crystal  symmetry  case  theory  remark  substitution energy [eV]
Ba$_2$TiSnO$_6$  Amm2, #38  La$_{\mathrm{Ba}}$, sublattice concentration 1/6  r2SCAN+rVV10  -  -0.5
indium monoantimonide-IV  Cmcm, #63  Bi$_{\mathrm{In}}$ (site 2 of 2), sublattice concentration 1/12  r2SCAN  doubtful: this method may have relaxed the cell to another structure than the given one  0.5
thortveitite (scandium pyrosilicate)  C2/m, #12  As$_{\mathrm{Sc}}$, sublattice concentration 1/8  PBEsol  -  7.3
Ir$_5$Sn$_7$  I4mm, #107  Co$_{\mathrm{Ir}}$ (9-fold site), sublattice concentration 1/15  HSE06  -  1.4
La$_2$PtPd$_5$  Pbam, #55  Co$_{\mathrm{Pt}}$, sublattice concentration 1/4  BEEF-vdW  doubtful: it includes the strain energy of another functional's geometry  2.1
B2 cobalt monosilicide  -  Li$_{\mathrm{Si}}$, sublattice concentration 1/16  r2SCAN+rVV10  doubtful  -1.7
ordered Ge$_{0.75}$Si$_{0.25}$C  Cm, #8  Sn$_{\mathrm{C}}$ (site 3 of 3), sublattice concentration 1/16  vdW-DF3-opt2  doubtful: it includes the strain energy of another functional's geometry  2.4
Ti2HgCl4  P-1  Se substituting for Cl (site 2 of 2), 1 in 16  LDA  doubtful: it includes the strain energy of another functional's geometry  1.5
Mg$_3$Si$_2$  P4/mbm, #127  Al$_{\mathrm{Si}}$, sublattice concentration 1/16  PET-MAD-S 1.6 (machine-learned potential)  -  0.6
Zr2AuZn  I4/mmm  Mg substituting for Zn, 1 in 8  r2SCAN+rVV10  -  0.6
HfTiAsP  P-3m1  Sb substituting for As, 1 in 8  HSE06  -  1.1
In$_2$Al$_3$As$_4$Sb  I$\bar{4}$m2, #119  S$_{\mathrm{As}}$ (site 2 of 2), sublattice concentration 1/12  r2SCAN+D3(BJ)  doubtful: it includes the strain energy of another functional's geometry  0.4
CdHg$_2$Zn$_2$S$_5$  R3m, #160  Bi$_{\mathrm{Cd}}$, sublattice concentration 1/4  PBEsol  doubtful  2.1
Ti$_2$WCuAl$_8$  Amm2, #38  Ge$_{\mathrm{Al}}$ (next to 6 Al, 2 Cu, 2 Ti and 2 W), sublattice concentration 1/24  BEEF-vdW  doubtful: it includes the strain energy of another functional's geometry  0.6
Al4Zr2C5  R-3m  Pb substituting for Zr, 1 in 6  HSE06  doubtful: it includes the strain energy of another functional's geometry  7.5
Pd$_5$Se$_2$  P$\bar{1}$, #2  I$_{\mathrm{Se}}$, sublattice concentration 1/8  OFR2  doubtful: it includes the strain energy of another functional's geometry  1.0
SrZn$_2$  P6$_3$/mmc, #194  Cd$_{\mathrm{Zn}}$ (6-fold site), sublattice concentration 1/24  r2SCAN  -  -0.1
Sr$_2$SnI$_6$  R$\bar{3}$m, #166  In$_{\mathrm{Sn}}$, sublattice concentration 1/4  r2SCAN+D3(BJ)  -  0.2
magnesium orthogermanate  Fd$\bar{3}$m, #227  Te$_{\mathrm{Mg}}$, sublattice concentration 1/16  PBEsol  -  8.4
dicobalt boride  I4/mcm, #140  Ge$_{\mathrm{Co}}$, sublattice concentration 1/16  MACE-MPA-0 (machine-learned potential)  -  1.1
Pb$_4$Sn$_2$S$_3$Te$_3$  P3m1, #156  Ga$_{\mathrm{Sn}}$ (next to 3 S and 3 Te), sublattice concentration 1/6  PBEsol  -  0.6
IrCo5Ni  I4mm  In substituting for Ir, 1 in 5  r2SCAN+rVV10  doubtful: it includes the strain energy of another functional's geometry  0.0
Bi10Se3  R-3m  Te substituting for Se (3-fold site), 1 in 12  PET-MAD-S 1.6+D3(BJ) (machine-learned potential)  -  0.2
A15 triniobium germanide  -  Fe$_{\mathrm{Ge}}$, sublattice concentration 1/8  PET-OMat-S (machine-learned potential)  -  1.3
Cu2InMnSe4  I-42m, #121  Mn-site Ti (TiMn), 1-in-4 replacement  MACE-MPA-0 (machine-learned potential)  -  -1.4
La$_2$BiO$_2$  I4/mmm, #139  C$_{\mathrm{O}}$, sublattice concentration 1/10  SevenNet-0 (machine-learned potential)  doubtful  7.7
Be$_2$Nb$_3$  P4/mbm, #127  vanadium-on-niobium substitution (12-fold site), sublattice concentration 1/18  HSE06  doubtful: it includes the strain energy of another functional's geometry  0.3
Mg$_2$Zn$_4$Se$_3$Te$_3$  Cm, #8  I$_{\mathrm{Te}}$ (next to 4 Zn), sublattice concentration 1/9  r2SCAN  doubtful  1.4
MgHg3Se2Te2  Pmm2  Sb substituting for Se (next to 4 Hg), 1 in 8  PBEsol  -  1.1
ferric fluoride  I4$_1$/amd, #141  Mn$_{\mathrm{Fe}}$, sublattice concentration 1/8  GAM  doubtful: it includes the strain energy of another functional's geometry  -0.7
Ca$_2$IrInN  P4/mmm, #123  Rh$_{\mathrm{Ir}}$, sublattice concentration 1/6  r2SCAN+rVV10  -  0.1
RuAl$_2$  I4/mmm, #139  Sb$_{\mathrm{Ru}}$, sublattice concentration 1/9  PBEsol  doubtful  5.1